Computed values

| Crystal | Symmetry | System | Functional | Remark | Result | expt. |
|---|---|---|---|---|---|---|
| triclinic Pb4S2SeTe | P-1 | neutral Li at an interstitial site (Li_i), 32-atom supercell | r²SCAN | - | greatest distance moved by any host atom 0.308 Å | - |
| monoclinic germanium oxide(001) | - | 4.4 Å thin film | r2SCAN+rVV10 | - | calculated E_gap 2.31 eV | bulk GeO2 (rutile, P42/mnm): band gap = 4.68 eV |
| 15R-carborundum | R3m | substitutional Cd impurity at the Si site (CdSi) (site 5 of 5), 1 in every 35 substituted | HLE17 | - | total magnetic moment per cell 2.034 μ_B; largest on-site spin moment 0.337 μ_B | - |
| rhombohedral Rb2FeSe2O6 | R-3m | substitutional In impurity at the Fe site (InFe), 1 in every 4 substituted | r²SCAN | - | energy of substitution 0.89 eV | - |
| cubic ScCu5 | F-43m | substitutional Ta impurity at the Sc site (TaSc), 1 in every 4 substituted | GGA-PBEsol | - | electronic DOS in a window of about ±0.4 eV centered on the Fermi energy 0.499 states/eV per atom | - |
| orthorhombic Lu2SnGeO7 | Imma | - | WC | doubtful: it includes the strain energy of another functional's geometry | formation energy from the elements -2.72 eV atom⁻¹ | - |
| cubic TaNbMoMn | F-43m | neutral missing Mn atom (VMn), 32-atom cell, μi = μi(pure element) | PET-OMat-S (machine-learned potential) | - | formation energy E_f 2.78 eV | - |
| orthorhombic PbHg4Se5(100) | Imm2 | 8.8 Å thin film | HSE | - | calculated minimum vertical band gap 1.539 eV | - |
| Ta2NbRu2Cu | - | thin film exposing the (110) face, approximately 8 Å thick, with Ir on the outermost Ru sites | GGA-PBEsol | - | average nearest-neighbour interatomic distance 2.578 Å; separation of the outermost nuclei along the surface normal 6.953 Å; minimum distance d_min from a substitution site to any atom in the rest of the slab 2.527 Å | - |
| MnFe2Ni | P3m1 | - | GGA-PBEsol | - | longitudinal sound speed in the polycrystalline material 6.941 km/s; polycrystalline transverse sound velocity 3.915 km/s; Debye temperature ΘD from the average sound velocity 599.0 K | - |
| monoclinic In2Ga2Al3N7 | Cm | substitutional Mg impurity at the Al site (MgAl) (site 3 of 3), 1 in every 6 substituted | GGA-PBEsol | doubtful: the moment doesn't fit the electron count, so bands are partly filled on this k-mesh | total magnetic moment per cell 0.592 μ_B; largest on-site spin moment 0.091 μ_B | - |
| hexagonal TeO3 (tellurium(VI) oxide) | P6322 | neutral H at an interstitial site (H_i), 48-atom cell, O-rich growth conditions | r²SCAN | - | formation energy E_f -0.93 eV | - |
| cubic MgTl2CoF6 | Fm-3m | - | r²SCAN | doubtful: the run may have ended in a false, metastable or unconverged electronic or spin state | electronic DOS in a window of about ±0.4 eV centered on the Fermi energy 0.294 states/eV per atom | - |
| trigonal Hg2Zn2SeTe3(11-20) | P3m1 | 6.6 Å thin film | WC | - | calculated E_gap 1.44 eV | - |
| Sr2AlGeAs | P-1 | Si substituting for Ge, 1 in 6 | SOGGA11 | doubtful: it includes the strain energy of another functional's geometry | energy of substitution 0.50 eV | - |
| triclinic CaLa2RhS4O2 | P-1 | - | SevenNet-0 (machine-learned potential) | - | atomic volume 19.6 A^3/atom | - |